First-principles data

[GGA-PBEsol] ThTc3C (thorium technetium carbide) in Pm-3m: mass per unit volume = 11.98 g/cm³, electronic density of states at the Fermi level N(EF) = 1.15 per eV per atom
[r²SCAN] Cu2Ge4SiSe7 in Imm2: mass per unit volume = 5.13 g/cm³, energy above the convex hull of competing phases = 98 meV/atom, cohesion energy = 3.48 eV per atom
[r2SCAN+rVV10] Ag2PbHgCl6 (silver lead mercury chloride) in R3: mass per unit volume = 5.40 g/cm³, energy above the convex hull of competing phases = 47 meV/atom, cohesion energy = 2.72 eV per atom
[vdW-DF3-opt2] GeCl in P63/mmc: mass per unit volume = 2.89 g/cm³, energy above the convex hull of competing phases = 106 meV/atom, electronic density of states at the Fermi level N(EF) = 0.01 per eV per atom
[r2SCAN+D4] MoO3·H2O in C2: mass per unit volume = 3.64 g/cm³, energy above the convex hull of competing phases = 16 meV/atom [experimental value: H2MoO4 (phase not stated): density 3.112 g/cm³]
[r²SCAN] Ca4Hg3Zn4F18 (calcium mercury zinc fluoride) in P-1: mass per unit volume = 5.45 g/cm³, energy above the convex hull of competing phases = 52 meV/atom, cohesion energy = 4.05 eV per atom
[r2SCAN+rVV10] Chevrel phase InMo6S8: mass per unit volume = 5.75 g/cm³, energy above the convex hull of competing phases = 15 meV/atom, cohesion energy = 5.00 eV per atom, electronic density of states at the Fermi level N(EF) = 0.45 per eV per atom
[r²SCAN] LaMoSbO6 in P-421m: mass per unit volume = 5.29 g/cm³, energy above the convex hull of competing phases = 56 meV/atom, cohesion energy = 5.67 eV per atom
[r2SCAN+rVV10] Pb2TiO4 (lead titanium oxide) in Imm2: mass per unit volume = 8.09 g/cm³, energy above the convex hull of competing phases = 45 meV/atom, cohesion energy = 5.39 eV per atom
[r²SCAN] Sr3PbN (strontium lead nitride) in Pnma: mass per unit volume = 5.40 g/cm³, energy above the convex hull of competing phases = 7 meV/atom, cohesion energy = 3.36 eV per atom, electronic density of states at the Fermi level N(EF) = 0.15 per eV per atom
[r²SCAN] orthorhombic polyethylene (CH2): mass per unit volume = 1.01 g/cm³, energy above the convex hull of competing phases = 36 meV/atom, cohesion energy = 4.28 eV per atom
[r2SCAN+rVV10] NaAsF6 in R-3: mass per unit volume = 3.46 g/cm³, energy above the convex hull of competing phases = -187 meV/atom, cohesion energy = 3.81 eV per atom